Relaxed structures from a DFT study of these cases:
- a C vacancy with added 2 H near the interface of SiO2 on the polar faces of 4H-SiC
- a C vacancy near the interface of SiO2 on the polar faces of 4H-SiC

They can include metastable forms and reference structures, such as a clean host or a free molecule. Learned potentials proposed many of the starting structures, and made any amorphous part.

A periodic cell (C90H10O63Si120, charge +2), relaxed in r2SCAN:
283
Lattice="11.0972 0 0 -0.4268 11.089 0 -0.8096 0.6209 25.9901" pbc="T T T"
C 4.057 4.647 0.49
C 4.925 1.644 0.633
C 3.168 7.638 0.613
C 7.955 1.05 0.722
C 1.879 2.393 0.742
C 0.966 5.312 0.711
C 6.155 6.875 0.687
C 8.274 9.035 0.694
C 2.313 10.571 0.742
C 10.845 0.121 0.751
C 10.004 3.06 0.771
C 7.027 3.9 0.764
C 9.179 6.076 0.803
C 0.179 8.299 0.792
C 5.298 9.825 0.772
Si 2.75 5.867 1.143
Si 3.62 2.91 1.206
Si 7.03 10.33 1.247
Si 6.589 2.184 1.324
Si 5.733 5.142 1.27
Si 7.849 7.33 1.335
Si 4.873 8.095 1.313
Si 1.893 8.829 1.321
Si 4.028 11.053 1.339
Si 1.452 0.671 1.355
Si 0.596 3.589 1.357
Si 8.732 4.327 1.37
Si -0.23 6.595 1.416
Si 9.979 9.509 1.36
Si 9.628 1.373 1.475
C 3.611 2.912 3.146
C 2.745 5.86 3.108
C 1.461 0.679 3.245
C 6.589 2.161 3.222
C 0.607 3.62 3.245
C 5.724 5.125 3.181
C 7.871 7.329 3.227
C 4.874 8.083 3.208
C 1.9 8.818 3.22
C 7.03 10.32 3.18
C 4.03 11.046 3.228
C 9.595 1.397 3.319
C 8.728 4.367 3.252
C -0.227 6.583 3.279
C 9.996 9.531 3.251
Si 6.168 0.437 3.833
Si 3.177 1.188 3.823
Si 5.305 3.4 3.809
Si 2.326 4.145 3.781
Si 7.432 5.605 3.836
Si 4.443 6.352 3.801
Si 1.491 7.086 3.83
Si 6.588 8.581 3.818
Si 3.602 9.317 3.842
Si 0.204 1.906 3.897
Si 8.294 2.643 3.866
Si 10.436 4.856 3.871
Si 9.577 7.815 3.871
Si 0.614 10.037 3.859
Si 8.721 10.76 3.88
C 6.168 0.426 5.743
C 3.177 1.186 5.739
C 5.306 3.395 5.722
C 2.32 4.155 5.696
C 7.437 5.606 5.742
C 4.449 6.355 5.722
C 1.485 7.092 5.74
C 6.587 8.575 5.733
C 0.195 1.908 5.786
C 8.294 2.642 5.763
C 10.43 4.864 5.763
C 9.579 7.819 5.765
C 3.604 9.314 5.755
C 0.617 10.042 5.768
C 8.72 10.764 5.774
Si 6.582 2.15 6.334
Si 3.585 2.927 6.302
Si 5.727 5.123 6.34
Si 4.033 11.038 6.348
Si 1.476 0.678 6.38
Si 9.575 1.403 6.371
Si 0.626 3.645 6.353
Si 8.718 4.372 6.361
Si 2.752 5.864 6.354
Si -0.223 6.592 6.357
Si 7.862 7.337 6.351
Si 4.884 8.078 6.356
Si 1.903 8.814 6.376
Si 10.007 9.541 6.385
Si 7.014 10.285 6.38
C 3.564 2.943 8.19
C 0.628 3.647 8.247
C 5.726 5.119 8.247
C -0.217 6.595 8.248
C 7.862 7.339 8.242
C 1.48 0.681 8.291
C 9.57 1.398 8.26
C 6.574 2.138 8.255
C 8.719 4.362 8.261
C 2.749 5.866 8.269
C 4.888 8.079 8.269
C 1.911 8.819 8.287
C 10.013 9.544 8.283
C 7.016 10.287 8.294
C 4.036 11.043 8.29
Si 4.825 1.725 8.724
Si 10.033 3.112 8.842
Si 6.984 3.86 8.838
Si 9.16 6.12 8.827
Si 7.872 0.918 8.908
Si 1.889 2.421 8.874
Si 4.021 4.638 8.87
Si 1.046 5.362 8.897
Si 6.168 6.84 8.886
Si 3.19 7.582 8.908
Si 0.202 8.313 8.898
Si 8.304 9.048 8.903
Si 5.317 9.794 8.918
Si 2.34 10.542 8.912
Si -0.664 11.271 8.902
H 4.507 2.065 10.249
C 10.056 3.083 10.716
C 6.949 3.782 10.715
C 9.164 6.102 10.686
C 7.911 0.89 10.84
C 1.903 2.41 10.804
C 4.042 4.626 10.802
C 1.054 5.347 10.82
C 6.183 6.804 10.795
C 3.21 7.572 10.829
C 0.217 8.303 10.799
C 8.32 9.028 10.809
C 5.351 9.748 10.841
C 2.398 10.567 10.823
C -0.637 11.265 10.806
Si 8.742 4.339 11.123
Si 1.494 0.675 11.428
Si 5.778 5.079 11.415
Si -0.252 6.565 11.408
Si 7.897 7.285 11.408
Si 1.918 8.795 11.445
Si 10.035 9.536 11.415
H 5.366 1.149 11.522
Si 9.637 1.412 11.479
Si 3.449 3.059 11.525
Si 0.588 3.642 11.467
Si 2.749 5.867 11.467
Si 4.922 8.016 11.492
Si 7.061 10.242 11.474
Si 6.815 2.14 11.608
Si 4.075 10.809 11.632
C 8.744 4.314 12.85
C 1.497 0.67 13.275
C 5.828 5.061 13.288
C -0.275 6.527 13.31
C 7.916 7.254 13.304
C 1.895 8.784 13.317
C 10.036 9.549 13.285
C 3.621 2.884 13.415
C 0.577 3.617 13.416
C 2.795 5.848 13.371
C 4.935 8.03 13.435
C 7.043 10.258 13.357
C 9.61 1.438 13.458
C 6.662 2.149 13.472
C 4.04 10.926 13.49
Si 7.653 5.428 13.827
Si 10.21 4.795 13.871
Si 1.425 7.062 13.924
Si 9.609 7.808 13.878
Si 0.634 10.037 13.914
Si 6.203 0.38 14.045
Si 3.172 1.118 13.982
Si 0.249 1.863 14.024
Si 8.407 2.874 13.957
Si 5.374 3.404 13.989
Si 4.568 6.278 13.961
Si 6.682 8.501 14.002
Si 8.755 10.758 13.97
Si 2.241 4.202 14.064
Si 3.562 9.159 14.107
C 8.751 4.415 15.183
H 1.273 7.124 15.371
O 9.553 7.937 15.504
O 0.704 10.223 15.55
O 6.071 0.384 15.641
O 2.974 1.056 15.606
O 5.483 3.598 15.611
O 4.8 6.133 15.58
O 7.005 8.545 15.625
O 8.752 10.502 15.593
O 0.458 1.664 15.673
O 2.019 4.45 15.672
O 3.32 8.883 15.7
Si 8.501 8.993 16.178
Si 1.557 0.551 16.261
H 8.743 4.462 16.269
Si 5.184 4.886 16.566
Si 2.394 5.093 17.14
O 2.43 6.709 17.125
Si 6.237 0.715 17.212
H 10.437 1.795 17.162
Si 3.074 8.203 17.181
O 7.466 1.755 17.324
O 3.877 4.536 17.438
O 6.285 5.244 17.675
O 8.763 8.944 17.737
O 4.895 1.431 17.776
O 4.545 8.139 17.826
O 1.26 11.494 17.849
O 6.088 10.367 17.913
O 10.023 1.5 17.982
O 2.079 9.081 18.098
O 1.483 4.515 18.334
Si 8.615 2.139 18.407
O 8.74 3.763 18.501
O 8.964 6.465 18.703
Si 5.581 9.027 18.687
Si 8.401 7.963 18.976
Si 1.479 10.31 18.977
O 6.788 8.028 19.073
Si 4.566 2.186 19.185
O 3.004 2.575 19.305
Si 5.905 5.007 19.287
O 5.505 3.453 19.434
Si 8.729 5.056 19.487
O 0.049 10.022 19.649
Si 1.881 3.664 19.682
H 4.853 5.907 19.749
O 8.144 1.448 19.789
O 4.841 9.511 20.019
O 7.258 5.2 20.15
O 0.537 2.948 20.228
O 2.504 10.644 20.201
O 4.98 1.124 20.317
O 9.057 8.57 20.303
O 9.837 4.848 20.632
Si 4.057 10.732 20.71
Si 10.089 9.694 20.833
O 2.426 4.648 20.875
Si 8.658 1.162 21.293
Si -0.508 3.581 21.313
O 9.242 10.983 21.315
O 9.509 2.473 21.739
O 1.046 6.701 21.745
O -0.213 9.043 22.082
O 7.341 0.923 22.221
Si 1.646 5.253 22.173
O 4.519 10.641 22.257
O 0.414 4.215 22.508
Si 0.197 7.644 22.753
Si 5.618 11.519 23.081
O 9.961 6.81 23.192
O 2.533 5.527 23.499
O 5.212 1.575 23.825
O 1.143 7.915 24.047
O 8.821 4.475 24.09
O 4.112 3.713 24.215
O 9.76 2.045 24.311
O 5.085 6 24.304
O 3.937 8.194 24.259
O 6.681 8.257 24.267
O 2.383 10.127 24.32
O 8.708 10.383 24.324
O 6.158 10.668 24.333
O -0.006 11.249 24.32
O 2.611 1.6 24.356
Si 9.583 5.89 24.457
Si 3.682 5.19 24.59
Si 4.067 2.216 24.734
Si 2.441 8.572 24.749
Si 5.323 7.526 24.803
Si 7.318 9.677 24.828
Si 1.494 11.331 24.883
Si 9.627 11.637 24.871
Si 8.788 3.135 25.029
O 7.436 2.152 25.316
O -0.101 5.668 25.275
O 8.548 6.781 25.347
H 0.986 3.024 25.636
H 6.249 4.509 25.659
H -0.651 8.873 25.686
H 4.456 10.454 25.669

A periodic cell (C90H10O63Si120), relaxed in r2SCAN:
283
Lattice="11.0972 0 0 -0.4268 11.089 0 -0.8096 0.6209 25.9901" pbc="T T T"
C 4.074 4.626 0.494
C 4.941 1.625 0.629
C 3.184 7.614 0.61
C 10.864 0.097 0.743
C 7.975 1.028 0.713
C 1.897 2.371 0.74
C 0.984 5.29 0.712
C 6.173 6.851 0.68
C 8.291 9.012 0.682
C 2.329 10.547 0.736
C 10.026 3.04 0.766
C 7.046 3.879 0.755
C 9.197 6.055 0.798
C 0.195 8.275 0.784
C 5.316 9.803 0.762
Si 3.636 2.889 1.216
Si 2.766 5.844 1.154
Si 7.048 10.306 1.246
Si 6.61 2.163 1.322
Si 5.753 5.119 1.276
Si 7.868 7.308 1.336
Si 4.892 8.072 1.312
Si 1.907 8.806 1.322
Si 4.045 11.03 1.337
Si 1.471 0.649 1.357
Si 0.616 3.567 1.365
Si 8.751 4.306 1.37
Si -0.212 6.573 1.421
Si 9.997 9.485 1.359
Si 9.648 1.351 1.472
C 3.63 2.889 3.142
C 2.762 5.836 3.108
C 1.481 0.656 3.238
C 6.611 2.139 3.209
C 0.627 3.598 3.244
C 8.749 4.347 3.242
C 5.743 5.101 3.175
C 7.89 7.305 3.22
C 4.894 8.056 3.195
C 1.915 8.793 3.211
C 10.015 9.508 3.243
C 7.052 10.295 3.166
C 4.048 11.021 3.216
C 9.62 1.373 3.307
C -0.209 6.56 3.277
Si 6.189 0.412 3.826
Si 3.197 1.166 3.829
Si 5.324 3.376 3.814
Si 2.347 4.12 3.796
Si 7.45 5.581 3.841
Si 4.462 6.327 3.808
Si 1.508 7.063 3.84
Si 6.606 8.557 3.818
Si 3.619 9.287 3.836
Si 0.226 1.884 3.903
Si 8.32 2.622 3.86
Si 10.455 4.833 3.881
Si 9.595 7.793 3.877
Si 0.634 10.016 3.865
Si 8.742 10.738 3.879
C 6.192 0.398 5.713
C 3.2 1.161 5.73
C 8.329 2.622 5.734
C 5.328 3.367 5.714
C 2.342 4.128 5.703
C 7.452 5.581 5.737
C 4.466 6.326 5.716
C 1.502 7.069 5.741
C 6.604 8.55 5.72
C 3.62 9.276 5.724
C 0.22 1.888 5.781
C 10.449 4.842 5.765
C 9.596 7.798 5.761
C 0.638 10.023 5.764
C 8.742 10.744 5.762
Si 6.624 2.124 6.313
Si 3.61 2.898 6.332
Si 4.055 10.992 6.327
Si 1.502 0.663 6.394
Si 9.599 1.384 6.373
Si 0.648 3.623 6.373
Si 8.734 4.347 6.37
Si 5.739 5.092 6.354
Si 2.771 5.838 6.373
Si -0.207 6.572 6.37
Si 7.877 7.313 6.357
Si 4.9 8.049 6.357
Si 1.924 8.794 6.384
Si 10.027 9.523 6.391
Si 7.034 10.262 6.376
C 9.599 1.38 8.25
C 6.63 2.106 8.175
C 3.601 2.903 8.217
C 5.73 5.088 8.248
C -0.207 6.582 8.25
C 7.873 7.316 8.235
C 4.063 10.981 8.203
C 1.508 0.674 8.292
C 0.649 3.628 8.257
C 8.725 4.338 8.257
C 2.764 5.841 8.277
C 4.904 8.046 8.257
C 1.93 8.809 8.283
C 10.032 9.531 8.276
C 7.039 10.261 8.271
Si 4.9 1.645 8.673
Si 6.976 3.811 8.848
Si 9.166 6.095 8.833
Si 7.896 0.895 8.902
Si 1.924 2.411 8.923
Si 10.043 3.098 8.852
Si 4.029 4.602 8.918
Si 1.055 5.348 8.912
Si 6.176 6.807 8.893
Si 3.203 7.567 8.916
Si 0.221 8.305 8.904
Si 8.321 9.028 8.901
Si 5.337 9.766 8.906
Si 2.384 10.546 8.918
Si -0.634 11.26 8.91
H 4.926 1.633 10.118
C 10.031 3.083 10.716
C 6.884 3.693 10.715
C 9.15 6.074 10.683
C 7.941 0.859 10.817
C 1.876 2.45 10.845
C 3.999 4.654 10.841
C 1.041 5.356 10.825
C 6.18 6.775 10.794
C 3.206 7.593 10.825
C 0.239 8.315 10.795
C 8.342 9.004 10.799
C 5.378 9.719 10.814
C 2.477 10.631 10.819
C -0.611 11.268 10.806
Si 8.674 4.289 11.115
Si 1.531 0.7 11.426
Si 5.752 5.036 11.412
Si -0.26 6.569 11.403
Si 7.891 7.267 11.397
Si 1.959 8.861 11.428
Si 10.049 9.54 11.405
Si 7.074 10.228 11.441
Si 9.619 1.405 11.46
H 4.479 2.082 11.547
Si 0.562 3.646 11.469
Si 2.739 5.891 11.472
Si 4.925 8.027 11.471
Si 6.58 1.914 11.567
Si 4.269 11.02 11.589
Si 3.428 3.082 11.674
C 8.706 4.328 12.84
C 1.49 0.696 13.286
C 5.797 5.07 13.297
C -0.291 6.546 13.306
C 7.898 7.264 13.297
C 1.889 8.826 13.301
C 10.026 9.562 13.278
C 7.031 10.269 13.339
C 9.586 1.45 13.443
C 0.538 3.645 13.428
C 2.76 5.884 13.387
C 4.92 8.054 13.419
C 6.615 2.157 13.483
C 4.037 10.983 13.489
C 3.511 2.994 13.615
Si 7.62 5.435 13.819
Si 8.35 2.879 13.921
Si 10.172 4.807 13.859
Si 4.538 6.303 13.945
Si 1.41 7.107 13.909
Si 9.592 7.82 13.864
Si 0.624 10.062 13.902
Si 8.736 10.773 13.947
Si 6.184 0.407 14.041
Si 3.161 1.166 14.018
Si 0.223 1.886 14.008
Si 5.331 3.42 14.027
Si 6.664 8.519 13.978
Si 2.186 4.247 14.129
Si 3.56 9.222 14.065
C 8.724 4.428 15.167
H 1.248 7.205 15.357
O 9.533 7.949 15.498
O 2.958 1.02 15.647
O 4.764 6.17 15.577
O 6.983 8.559 15.614
O 0.663 10.224 15.552
O 8.735 10.517 15.582
O 0.431 1.676 15.671
O 5.529 3.641 15.653
O 1.862 4.57 15.722
O 3.319 8.93 15.676
O 5.673 11.441 15.657
Si 8.478 9.006 16.152
Si 1.519 0.554 16.252
H 8.719 4.482 16.253
Si 5.155 4.93 16.559
H 10.398 1.783 17.107
Si 3.082 8.264 17.147
Si 6.232 0.735 17.203
Si 2.351 5.169 17.153
O 2.422 6.781 17.16
O 7.441 1.795 17.341
O 3.829 4.567 17.41
O 6.229 5.317 17.699
O 8.728 8.956 17.723
O 4.881 1.447 17.769
O 4.554 8.192 17.8
O 1.623 0.436 17.855
O 10.014 1.551 17.965
O 6.099 10.42 17.969
O 2.113 9.148 18.096
Si 8.604 2.169 18.4
O 1.479 4.608 18.394
O 8.713 3.791 18.531
O 8.934 6.489 18.727
Si 5.567 9.067 18.691
Si 8.374 7.994 18.969
Si 1.468 10.35 18.966
O 6.764 8.065 19.108
Si 4.545 2.213 19.163
O 2.98 2.599 19.291
Si 5.863 5.047 19.294
O 5.471 3.488 19.426
Si 8.69 5.083 19.508
Si 1.877 3.699 19.689
O 0.05 10.017 19.652
O 8.161 1.465 19.79
H 4.811 5.929 19.789
O 4.794 9.533 20.017
O 0.522 2.992 20.231
O 7.216 5.228 20.166
O 2.475 10.701 20.209
O 4.962 1.161 20.311
O 9.038 8.599 20.298
O 9.795 4.875 20.663
Si 4.033 10.77 20.701
Si 10.088 9.702 20.829
O 2.445 4.632 20.917
Si 8.668 1.175 21.29
Si -0.525 3.611 21.319
O 9.259 11.001 21.324
O 9.508 2.488 21.749
O 1.058 6.701 21.749
O -0.223 9.034 22.079
O 7.349 0.928 22.215
Si 1.651 5.253 22.193
O 4.508 10.674 22.247
O 0.401 4.233 22.519
Si 0.2 7.641 22.752
Si 5.626 11.522 23.076
O 9.97 6.799 23.193
O 2.528 5.53 23.524
O 5.239 1.578 23.841
O 1.146 7.916 24.043
O 8.845 4.454 24.085
O 4.092 3.696 24.202
O 2.63 1.571 24.346
O 9.79 2.026 24.307
O 5.093 5.976 24.298
O 3.948 8.168 24.252
O 6.69 8.236 24.257
O 2.404 10.105 24.317
O 8.718 10.368 24.313
O 6.169 10.643 24.306
O 0.011 11.22 24.313
Si 9.601 5.872 24.458
Si 3.686 5.174 24.602
Si 4.076 2.203 24.739
Si 5.335 7.502 24.802
Si 2.455 8.55 24.752
Si 7.329 9.658 24.82
Si 1.511 11.305 24.884
Si 9.647 11.614 24.87
Si 8.816 3.114 25.029
O 7.467 2.127 25.305
O -0.083 5.659 25.272
O 8.559 6.758 25.34
H 1.004 3.005 25.634
H 6.27 4.492 25.651
H -0.637 8.846 25.679
H 4.472 10.431 25.66

A periodic cell (C90H10O63Si120, charge +2), relaxed in HSE06:
283
Lattice="11.0972 0 0 -0.4268 11.089 0 -0.8096 0.6209 25.9901" pbc="T T T"
C 4.074 4.637 0.51
C 3.183 7.628 0.633
C 7.979 1.048 0.733
C 4.946 1.638 0.653
C 0.984 5.303 0.727
C 6.17 6.867 0.706
C 8.289 9.032 0.706
C 10.867 0.114 0.771
C 1.901 2.383 0.766
C 10.029 3.053 0.797
C 7.047 3.894 0.781
C 9.2 6.072 0.808
C 0.198 8.293 0.812
C 5.319 9.82 0.787
C 2.332 10.562 0.765
Si 3.641 2.902 1.229
Si 2.766 5.855 1.167
Si 6.611 2.179 1.342
Si 5.75 5.135 1.287
Si 7.868 7.325 1.345
Si 4.89 8.089 1.328
Si 1.911 8.821 1.343
Si 7.05 10.329 1.262
Si 1.474 0.663 1.378
Si 0.621 3.582 1.383
Si 8.754 4.325 1.383
Si -0.21 6.588 1.436
Si 9.996 9.502 1.375
Si 4.047 11.046 1.356
Si 9.651 1.365 1.493
C 2.767 5.847 3.129
C 6.614 2.156 3.235
C 3.636 2.902 3.163
C 5.744 5.118 3.194
C 7.891 7.323 3.235
C 4.893 8.076 3.22
C 1.921 8.808 3.238
C 7.051 10.314 3.189
C 4.051 11.039 3.242
C 1.486 0.669 3.264
C 9.624 1.388 3.33
C 0.637 3.612 3.267
C 8.755 4.366 3.259
C -0.203 6.576 3.295
C 10.016 9.523 3.263
Si 6.189 0.43 3.839
Si 3.2 1.182 3.841
Si 5.326 3.394 3.821
Si 2.359 4.13 3.81
Si 7.454 5.599 3.841
Si 4.463 6.346 3.814
Si 1.515 7.075 3.846
Si 6.607 8.575 3.823
Si 0.231 1.898 3.91
Si 8.327 2.64 3.86
Si 10.465 4.849 3.881
Si 9.597 7.807 3.88
Si 3.622 9.31 3.854
Si 0.634 10.028 3.873
Si 8.742 10.752 3.887
C 6.19 0.422 5.739
C 8.339 2.643 5.738
C 5.333 3.388 5.73
C 2.363 4.13 5.735
C 7.458 5.599 5.743
C 4.468 6.35 5.73
C 6.603 8.569 5.734
C 3.201 1.176 5.755
C 0.226 1.899 5.792
C 10.468 4.855 5.767
C 1.513 7.077 5.753
C 9.6 7.809 5.771
C 3.622 9.308 5.761
C 0.637 10.032 5.779
C 8.739 10.757 5.777
Si 6.634 2.153 6.295
Si 8.753 4.37 6.345
Si 5.744 5.12 6.341
Si 7.878 7.332 6.348
Si 1.499 0.669 6.391
Si 9.604 1.399 6.358
Si 3.632 2.897 6.35
Si 0.66 3.631 6.367
Si 2.781 5.848 6.376
Si -0.198 6.583 6.359
Si 4.9 8.073 6.361
Si 1.922 8.801 6.381
Si 10.024 9.533 6.387
Si 7.03 10.28 6.375
Si 4.055 11.029 6.35
C 9.605 1.396 8.242
C 6.661 2.153 8.167
C 8.76 4.369 8.237
C 5.735 5.119 8.242
C -0.195 6.587 8.245
C 7.868 7.338 8.234
C 1.497 0.671 8.299
C 3.641 2.881 8.289
C 0.671 3.628 8.258
C 2.776 5.837 8.292
C 4.894 8.077 8.274
C 1.923 8.804 8.287
C 10.02 9.537 8.282
C 7.021 10.286 8.285
C 4.054 11.033 8.285
Si 4.985 1.675 8.719
Si 10.06 3.11 8.829
Si 7.024 3.881 8.78
Si 9.177 6.129 8.808
Si 7.909 0.922 8.863
Si 1.926 2.396 8.918
Si 4.048 4.599 8.914
Si 1.063 5.348 8.905
Si 6.17 6.842 8.878
Si 3.197 7.565 8.914
Si 0.206 8.305 8.894
Si 8.302 9.049 8.893
Si 5.315 9.797 8.913
Si 2.344 10.529 8.908
Si -0.652 11.264 8.894
H 5.417 1.774 10.251
C 6.983 3.873 10.645
C 10.043 3.094 10.698
C 9.156 6.134 10.662
C 7.886 0.92 10.792
C 1.872 2.396 10.838
C 4.04 4.533 10.842
C 1.042 5.337 10.824
C 6.145 6.838 10.784
C 3.186 7.55 10.832
C 0.176 8.291 10.791
C 8.27 9.05 10.794
C 5.273 9.847 10.84
C 2.295 10.514 10.811
C -0.683 11.265 10.794
Si 8.748 4.378 11.072
Si 1.432 0.662 11.428
Si 6.817 2.243 11.444
Si 5.758 5.095 11.393
Si -0.27 6.561 11.4
Si 7.868 7.302 11.387
Si 1.863 8.762 11.437
Si 9.992 9.535 11.397
Si 7.009 10.285 11.449
Si 9.605 1.426 11.453
Si 0.567 3.632 11.469
Si 2.741 5.826 11.477
Si 4.878 8.055 11.487
H 4.226 1.496 11.552
Si 3.895 10.831 11.632
Si 3.413 2.959 11.663
C 8.708 4.332 12.796
C 1.448 0.669 13.278
C 6.541 2.159 13.303
C 5.792 5.074 13.259
C -0.314 6.522 13.301
C 7.876 7.261 13.279
C 1.849 8.782 13.309
C 9.99 9.551 13.262
C 6.995 10.276 13.327
C 9.553 1.444 13.423
C 0.527 3.619 13.417
C 2.756 5.847 13.376
C 4.894 8.047 13.42
C 3.974 10.943 13.481
C 3.519 2.93 13.55
Si 10.159 4.787 13.845
Si 7.608 5.432 13.785
Si 8.338 2.878 13.86
Si 4.531 6.287 13.937
Si 1.386 7.06 13.918
Si 9.568 7.808 13.853
Si 0.584 10.033 13.904
Si 8.707 10.762 13.938
Si 6.146 0.408 13.973
Si 3.109 1.131 14.026
Si 0.194 1.866 14.014
Si 5.314 3.425 13.967
Si 6.645 8.515 13.973
Si 2.177 4.215 14.106
Si 3.515 9.165 14.095
C 8.67 4.394 15.119
H 1.236 7.131 15.365
O 4.784 6.137 15.549
O 9.515 7.937 15.475
O 0.629 10.205 15.539
O 6.068 0.515 15.571
O 2.908 1.004 15.637
O 5.528 3.619 15.579
O 6.976 8.56 15.59
O 8.714 10.505 15.558
O 0.399 1.649 15.659
O 1.886 4.508 15.693
O 3.283 8.901 15.688
Si 8.471 8.998 16.145
H 8.639 4.412 16.205
Si 1.477 0.525 16.263
Si 5.163 4.891 16.532
H 10.398 1.835 17.133
Si 2.357 5.123 17.136
O 2.419 6.734 17.114
Si 6.211 0.763 17.162
Si 3.047 8.227 17.171
O 7.45 1.774 17.335
O 3.835 4.521 17.359
O 4.876 1.472 17.747
O 6.236 5.266 17.66
O 8.745 8.945 17.702
O 4.514 8.174 17.814
O 6.036 10.393 17.823
O 1.183 11.477 17.849
O 10.008 1.555 17.967
O 2.05 9.091 18.091
Si 8.597 2.166 18.41
O 1.483 4.577 18.367
O 8.699 3.79 18.503
Si 5.561 9.072 18.646
O 8.934 6.485 18.715
Si 8.377 7.989 18.956
O 6.766 8.076 19.034
Si 1.452 10.311 18.98
Si 4.533 2.215 19.157
O 2.97 2.594 19.279
Si 5.862 5.037 19.269
O 5.455 3.488 19.419
Si 8.688 5.077 19.494
Si 1.871 3.692 19.689
H 4.809 5.939 19.724
O 0.041 10.012 19.677
O 8.159 1.467 19.795
O 4.852 9.571 19.986
O 7.21 5.229 20.135
O 0.518 2.99 20.221
O 2.496 10.655 20.182
O 4.947 1.16 20.291
O 9.022 8.6 20.283
O 9.782 4.85 20.646
Si 4.047 10.766 20.688
Si 10.069 9.69 20.844
O 2.436 4.641 20.897
Si 8.663 1.171 21.298
Si -0.525 3.601 21.315
O 9.236 10.985 21.328
O 9.52 2.472 21.753
O 1.067 6.702 21.766
O -0.246 9.016 22.087
O 7.34 0.937 22.216
Si 1.654 5.249 22.189
O 4.517 10.675 22.232
O 0.405 4.23 22.503
Si 0.206 7.637 22.767
Si 5.624 11.523 23.076
O 9.986 6.789 23.219
O 2.536 5.502 23.522
O 5.229 1.565 23.851
O 8.839 4.468 24.128
O 1.156 7.926 24.052
O 4.13 3.705 24.238
O 9.777 2.037 24.337
O 5.088 5.996 24.324
O 3.948 8.188 24.282
O 6.693 8.246 24.296
O 2.4 10.123 24.348
O 6.171 10.65 24.308
O 0.012 11.245 24.346
O 2.63 1.592 24.383
O 8.721 10.382 24.352
Si 9.606 5.88 24.486
Si 3.691 5.179 24.609
Si 4.085 2.209 24.755
Si 5.331 7.519 24.824
Si 2.453 8.568 24.768
Si 7.328 9.675 24.838
Si 1.511 11.325 24.909
Si 9.646 11.631 24.895
Si 8.812 3.125 25.059
O -0.085 5.665 25.31
O 7.463 2.145 25.351
O 8.578 6.777 25.371
H 1.009 3.012 25.662
H 6.268 4.505 25.676
H -0.629 8.867 25.708
H 4.478 10.45 25.685
